First-principles data

When monoclinic barium cerium oxide Ba$_{2}$Ce$_{2}$O$_{5}$ [C2/m, #12] is calculated with HSE, the sizes of the largest moments within atomic spheres (Ce) is 0.93 μB.
When triclinic silver cobalt fluoride Ag$_{3}$CoF$_{7}$ [P1, #1] is calculated with HSE, the sizes of the largest moments within atomic spheres (Co) is 3.15 μB, the sizes of the largest moments within atomic spheres (Ag) is 0.61 μB and the sizes of the largest moments within atomic spheres (F) is 0.14 μB.
We ran HSE on Fr2NaCdF6 [Fm-3m] and found that its sizes of the largest moments within atomic spheres (Cd) is 0.20 μB and its sizes of the largest moments within atomic spheres (F) is 0.14 μB.
When orthorhombic lithium cobalt iron oxide Li$_{2}$CoFeO$_{4}$ [Imma, #74] is calculated with HSE, the sizes of the largest moments within atomic spheres (Fe) is 4.02 μB and the sizes of the largest moments within atomic spheres (O) is 0.22 μB.
When cubic potassium sodium zinc fluoride K$_{2}$NaZnF$_{6}$ [Fm$\bar{3}$m, #225] is calculated with HSE, the sizes of the largest moments within atomic spheres (F) is 0.12 μB.
We ran HSE on CrMnBr6 [C2/m, no. 12] and found that its sizes of the largest moments within atomic spheres (Mn) is 4.17 μB and its sizes of the largest moments within atomic spheres (Cr) is 3.02 μB.
We ran HSE on trigonal Ti$_{3}$PoCl$_{7}$ [P3m1, #156] and found that its sizes of the largest moments within atomic spheres (Ti) is 0.84 μB.
When triclinic thallium iron tin chloride TlFe$_{2}$SnCl$_{8}$ [P1, #1] is calculated with HSE, the sizes of the largest moments within atomic spheres (Fe) is 3.91 μB and the sizes of the largest moments within atomic spheres (Cl) is 0.16 μB.